Simulation summary

When TaRhCoPt in Pmmm, no. 47 is calculated with PBEsol+SOC, the density of states N(E) averaged over approximately EF ± 0.2 eV is 0.540 states/eV per atom, the largest on-site spin moment is 0.665 μ_B and the magnitude of the largest atomic orbital magnetic moment is 0.018 μ_B.
We ran OFR2 on rutile VO2 (uniaxial strain ε = -2.4% along [110]) and found that its density of states N(E) averaged over approximately EF ± 0.2 eV is 0.485 states/eV per atom, its spin polarization around the Fermi energy is 99.96 % and its largest on-site spin moment is 1.092 μ_B.
When SbPS in P4/nmm, no. 129 (in the unit cell of SbPSe) is calculated with HSE12, the density of states N(E) averaged over approximately EF ± 0.2 eV is 0.189 states/eV per atom.
When TlSb2 in P6/mmm, no. 191 (in the unit cell of TlBi2) is calculated with TPSS, the density of states N(E) averaged over approximately EF ± 0.2 eV is 0.524 states/eV per atom.
We ran optB88-vdW on Pb4HgSTe4 in I4mm, no. 107 and found that its density of states N(E) averaged over approximately EF ± 0.2 eV is 0.393 states/eV per atom.
When Co2AlSi2 in P-3m1, no. 164 is calculated with PBEsol, the density of states N(E) averaged over approximately EF ± 0.2 eV is 0.294 states/eV per atom.
We ran MS1 on AgTiBi2Te4 in P2/m (at 2 GPa) (remark: doubtful) and found that its density of states N(E) averaged over approximately EF ± 0.2 eV is 0.547 states/eV per atom.
When LiHf2Cl6 in P-31m, no. 162 (pressurized to 2 GPa) is calculated with BLYP, the density of states N(E) averaged over approximately EF ± 0.2 eV is 0.867 states/eV per atom.
When PoSe3 in Im-3m, no. 229 (+2.25% (001) biaxial strain, out-of-plane dimension fixed) is calculated with r²SCAN, the density of states N(E) averaged over approximately EF ± 0.2 eV is 0.597 states/eV per atom, the mean carrier speed at the Fermi energy is 12.21 10⁵ m/s and the average in-plane normal stress (+ tensile, − compressive) is 3.118 GPa.
We ran LDA on SbS in F-43m, no. 216 and found that its density of states N(E) averaged over approximately EF ± 0.2 eV is 0.636 states/eV per atom, its mean carrier speed at the Fermi energy is 6.845 10⁵ m/s and its relative total energy (P-3m1 phase taken as zero) is 534.8 meV/atom.
We ran WC on NbCo2Ir in Fm-3m, no. 225 (in the unit cell of NbCo2Al) and found that its density of states N(E) averaged over approximately EF ± 0.2 eV is 2.057 states/eV per atom, its mean carrier speed at the Fermi energy is 1.747 10⁵ m/s, its spin polarization around the Fermi energy is -64.08 % and its largest on-site spin moment is 1.000 μ_B.
We ran r²SCAN+D3(BJ) on PtNO2F6 in Cmmm, no. 65 (pressurized to 6 GPa) and found that its density of states N(E) averaged over approximately EF ± 0.2 eV is 0.503 states/eV per atom, its spin polarization around the Fermi energy is -92.47 % and its largest on-site spin moment is 0.461 μ_B.
We ran PBEsol on Ta2MnRu in P4/mmm, no. 123 and found that its density of states N(E) averaged over approximately EF ± 0.2 eV is 0.878 states/eV per atom, its mean carrier speed at the Fermi energy is 2.992 10⁵ m/s and its largest on-site spin moment is 0.127 μ_B.
We ran MS-B86bl on V3Cr3Ge2 in R32, no. 155 and found that its density of states N(E) averaged over approximately EF ± 0.2 eV is 0.489 states/eV per atom.
When MnGa2Al6 in P-62m, no. 189 (+2% [0001] uniaxial strain, lateral dimensions fixed) is calculated with LDA (remark: doubtful), the density of states N(E) averaged over approximately EF ± 0.2 eV is 0.344 states/eV per atom.
When VCo6Ge in P4/mmm is calculated with optB86b-vdW+SOC, the density of states N(E) averaged over approximately EF ± 0.2 eV is 1.236 states/eV per atom, the largest on-site spin moment is 1.433 μ_B and the magnitude of the largest atomic orbital magnetic moment is 0.115 μ_B.